normal As-As bond close to the interface between Al2O3 and the As-terminated In0.5Ga0.5As(001) surface, 1.2 Å into the In0.5Ga0.5As from interface 1, the upper As-terminated (001) face of In0.5Ga0.5As against Al2O3, total charge 0, reaction: among the atoms of As-As + HF, a step that breaks As-As, Al-O and F-H and forms As-As, As-H, Al-F and Al-F | HISS (remark: one path at one site in one model; an end point may not be fully relaxed; not checked against measurements) | reaction energy: -1.77 eV